{"formula": "Ti_2 supported on single-layer h-BN", "case": "most stable structure located, not reacted with the substrate", "xc": "PBEsol", "remark": "the same calculation in r2SCAN+rVV10 missed its lab check", "binding energy per atom relative to isolated adatoms (positive = bound) [eV]": 1.22, "detachment energy of one atom to an isolated adatom [eV]": 2.43, "excess energy per atom relative to the bulk metal [eV]": 3.48, "E_b/n relative to isolated gas-phase atoms (positive = bound) [eV]": 2.34}
{"formula": "Ir cluster with 2 atoms on Ag(111)", "case": "most stable structure located, not reacted with the substrate", "xc": "PBEsol", "remark": "the same calculation in r2SCAN+rVV10 missed its lab check", "binding energy per atom relative to isolated adatoms (positive = bound) [eV]": 1.09, "detachment energy of one atom to an isolated adatom [eV]": 2.19, "excess energy per atom relative to the bulk metal [eV]": 3.42, "E_b/n relative to isolated gas-phase atoms (positive = bound) [eV]": 4.96}
{"formula": "a 6-atom Rh cluster on Ru(0001)", "case": "lowest form found, unreacted with the surface", "xc": "RPBE", "remark": "the same calculation in r2SCAN+rVV10 missed its lab check", "binding energy per atom relative to isolated adatoms (positive = bound) [eV]": 0.39, "detachment energy of one atom to an isolated adatom [eV]": 0.71, "excess energy per atom relative to the bulk metal [eV]": 0.22, "E_b/n relative to isolated gas-phase atoms (positive = bound) [eV]": 4.76, "E_3 + E_3 − E_N (adsorbed clusters, N the total number of atoms) [eV]": 1.05}
{"formula": "a 4-atom Cu cluster on bare GaN(10-10)", "case": "lowest form found, unreacted with the surface", "xc": "PBEsol", "remark": "the same calculation in r2SCAN+rVV10 missed its lab check; the flat form isn't level", "binding energy per atom relative to isolated adatoms (positive = bound) [eV]": 0.69, "detachment energy of one atom to an isolated adatom [eV]": 0.82, "excess energy per atom relative to the bulk metal [eV]": 1.00, "E_b/n relative to isolated gas-phase atoms (positive = bound) [eV]": 3.08, "E_2 + E_2 − E_N (adsorbed clusters, N the total number of atoms) [eV]": 1.03}
{"formula": "Nb cluster with 4 atoms on Cu(111)", "case": "most stable structure located, not reacted with the substrate", "xc": "r2SCAN+rVV10", "remark": "this method missed its lab check", "binding energy per atom relative to isolated adatoms (positive = bound) [eV]": 1.76, "detachment energy of one atom to an isolated adatom [eV]": 2.48, "excess energy per atom relative to the bulk metal [eV]": 1.58, "E_b/n relative to isolated gas-phase atoms (positive = bound) [eV]": 5.18, "E_2 + E_2 − E_N (adsorbed clusters, N the total number of atoms) [eV]": 2.33}
{"formula": "6-atom W cluster on bare β-Si₃N₄(0001)", "case": "most stable structure located, not reacted with the substrate", "xc": "rev-vdW-DF2", "remark": "the same calculation in r2SCAN+rVV10 missed its lab check; rests on an intact structure that is metastable against reacting with the surface; the surface is metastable, as it has a lower form", "binding energy per atom relative to isolated adatoms (positive = bound) [eV]": -0.01, "excess energy per atom relative to the bulk metal [eV]": 1.69, "E_b/n relative to isolated gas-phase atoms (positive = bound) [eV]": 7.04, "E_4 + E_2 − E_N (adsorbed clusters, N the total number of atoms) [eV]": -1.02, "E_3 + E_3 − E_N (adsorbed clusters, N the total number of atoms) [eV]": -1.52}
{"formula": "Ir_2 cluster on TiN(111) with NH at 100% of the next-layer N sites", "case": "most stable structure located, not reacted with the substrate", "xc": "PBEsol", "remark": "the same calculation in r2SCAN+rVV10 missed its lab check; rests on an intact structure that is metastable against reacting with the surface; an idealized termination", "binding energy per atom relative to isolated adatoms (positive = bound) [eV]": -0.02, "detachment energy of one atom to an isolated adatom [eV]": -0.03, "excess energy per atom relative to the bulk metal [eV]": 3.96, "E_b/n relative to isolated gas-phase atoms (positive = bound) [eV]": 4.42}
{"formula": "Rh_6 on the (101) surface of α-cristobalite SiO₂ bearing 4.9 F atoms per nm²", "case": "most stable structure located, not reacted with the substrate", "xc": "r2SCAN+rVV10", "remark": "this method missed its lab check; an atom lies within the surface", "binding energy per atom relative to isolated adatoms (positive = bound) [eV]": 2.22}
{"formula": "a 5-atom Ti cluster on graphene", "case": "lowest form found, unreacted with the surface", "xc": "rev-vdW-DF2", "remark": "the same calculation in r2SCAN+rVV10 missed its lab check", "binding energy per atom relative to isolated adatoms (positive = bound) [eV]": 1.66, "detachment energy of one atom to an isolated adatom [eV]": 2.09, "excess energy per atom relative to the bulk metal [eV]": 1.94, "E_b/n relative to isolated gas-phase atoms (positive = bound) [eV]": 3.44, "E_3 + E_2 − E_N (adsorbed clusters, N the total number of atoms) [eV]": 2.32}
{"formula": "a 5-atom Ti cluster on bare TiC(100)", "case": "lowest form found, unreacted with the surface", "xc": "r2SCAN+rVV10", "remark": "this method missed its lab check; rests on an intact structure that is metastable against reacting with the surface", "binding energy per atom relative to isolated adatoms (positive = bound) [eV]": 0.40, "detachment energy of one atom to an isolated adatom [eV]": 0.60, "excess energy per atom relative to the bulk metal [eV]": 0.69, "E_b/n relative to isolated gas-phase atoms (positive = bound) [eV]": 4.18, "E_3 + E_2 − E_N (adsorbed clusters, N the total number of atoms) [eV]": 0.91}
{"formula": "cluster of 6 Ru atoms on the clean Ta termination of θ-TaN(0001)", "case": "most stable structure located, not reacted with the substrate", "xc": "PBEsol", "remark": "the same calculation in r2SCAN+rVV10 missed its lab check", "binding energy per atom relative to isolated adatoms (positive = bound) [eV]": -0.15, "excess energy per atom relative to the bulk metal [eV]": 0.00, "E_b/n relative to isolated gas-phase atoms (positive = bound) [eV]": 7.77, "E_3 + E_3 − E_N (adsorbed clusters, N the total number of atoms) [eV]": 0.15}
{"formula": "Ta_4 cluster on 1L-MoS₂", "case": "most stable structure located, not reacted with the substrate", "xc": "HSE06+D3(BJ)//r2SCAN+rVV10", "remark": "the same calculation in r2SCAN+rVV10 missed its lab check; rests on an intact structure that is metastable against reacting with the surface", "binding energy per atom relative to isolated adatoms (positive = bound) [eV]": 2.38, "E_b/n relative to isolated gas-phase atoms (positive = bound) [eV]": 5.43}